orthorhombic RbSr4(BO3)3 [Ama2] / DFT-r2SCAN / heat of formation -2.99 eV per atom
monoclinic Cs2Ta3Cl9 [C2/m] / r²SCAN+rVV10 / nearest-neighbour bond length d(Ta–Cl) 2.46 Å / nearest-neighbour bond length d(Cs–Cl) 3.33 Å